Computed values

r2SCAN ΔSCF predicts that an O atom (neighbours Zn at 1.87 Å (which has 4 O), Zn at 1.92 Å (4 O), Zn at 1.94 Å (4 O), Zn at 2.14 Å (5 O); 2.47 Å from the defect) at interstitial H (charge -1; as H on metal; nearest metals Zn at 1.7 Å, Zn at 1.7 Å, Zn at 2.6 Å, Zn at 2.8 Å and Zn at 3.3 Å) in InGaZnO4 with an amorphous structure (remark: not checked against measurements; a learned potential made the glass; usually not the lowest form at this charge; includes a lasting rearrangement of the glass; without the cell's charged background, about 0.2 eV higher per unit of positive charge) has a core-electron binding energy shift ΔCEBE of O 1s from the O mean in the defect-free film of -0.64 eV.
HSE06 ΔSCF on r2SCAN+rVV10 geometries gives an O atom (in a molecule with no bond to the surface; bonded to H and C; accepting an H bond from O, donating an H bond to O) of intact adsorbed hexafluoroacetylacetone (enol) on α-cristobalite SiO2(101) slab with single (Q3) silanols at a coverage of 4.9 nm⁻² (surface coverage 0.61 nm⁻²) (remark: not checked against measurements) a core-level O 1s binding-energy shift (relative to O bonded to H and C in gaseous Hhfac) of 0.09 eV.